Calculated properties

When the (11-20) surface of CoNiAl6 (R3m) (4.1 Å film) is calculated with DFT-r2SCAN, the E_vac − E_F is 4.19 eV.
We ran DFT-PBEsol on the (100) surface of Mg8Pd2Sn3 (Cmmm) (4.3 Å film) and found that its E_vac − E_F is 3.62 eV.
When a slab cut parallel to the (010) plane of Ir2Ta (thickness ≈ 12 Å, Au substituted for the outermost Ir) is calculated with vdW-DF2, the E_vac − E_F is 4.45 eV.
When a cubic thorium monoantimonide(110) slab (Pm-3m, no. 221) (thickness t = 10.8 Å) is calculated with DFT-PBEsol, the E_vac − E_F is 3.60 eV.
When a tetragonal Ni2Zr2Sc(101) slab (P4/mbm, no. 127) (thickness t = 10.4 Å) is calculated with DFT-HSE06, the E_vac − E_F is 3.47 eV.
When a trigonal Ti4CP2N(11-20) slab (P-3m1, no. 164) (thickness t = 7.8 Å) is calculated with DFT-r2SCAN, the E_vac − E_F is 4.11 eV.
We ran vdW-DF-C09 on a tetragonal ZnZrSc4(110) slab (P4/mmm, no. 123) (thickness t = 4.5 Å) and found that its E_vac − E_F is 2.60 eV.
We ran DFT (LDA) on the (110) surface of MgTiIrAl (F-43m) (4.4 Å film) and found that its E_vac − E_F is 4.25 eV.
When the (101) surface of Pt4PdNi5 (P4/mmm) (10.6 Å film) is calculated with DFT-HSE06 (remark: doubtful: the cells may differ in a second way, such as a distortion that only some of them made, so their differences needn't come from the stated change), the E_vac − E_F is 4.66 eV.
When a slab cut parallel to the (001) plane of AlAgZr (around 11 Å in thickness, indices relative to the ordered structure's axes) is calculated with DFT-PBEsol, the E_vac − E_F is 4.01 eV.
When a tetragonal GaPt2YSi(100) slab (P4/nmm, no. 129) (thickness t = 4.1 Å) is calculated with DFT-PBEsol, the E_vac − E_F is 3.98 eV.
We ran r²SCAN+D3(BJ) on a rhombohedral NbZrHf2N4(11-20) slab (R-3m, no. 166) (thickness t = 4.7 Å) and found that its E_vac − E_F is 3.53 eV.
We ran r²SCAN+SOC on the (110) surface of ScAuAg (I4mm) (12.4 Å film) and found that its E_vac − E_F is 4.17 eV.
When a slab cut parallel to the (100) plane of Nb2Se (thickness ≈ 14 Å, Ta substituted for the outermost Nb) is calculated with DFT-r2SCAN, the E_vac − E_F is 3.98 eV.
When a slab cut parallel to the (001) plane of AlPd2 (thickness ≈ 15 Å, Au substituted for the outermost Pd) is calculated with DFT (LDA), the E_vac − E_F is 5.24 eV.
We ran DFT-HSE06 on a rhombohedral V3C2(0001) slab (R-3c, no. 167) (thickness t = 9.1 Å) and found that its E_vac − E_F is 5.29 eV.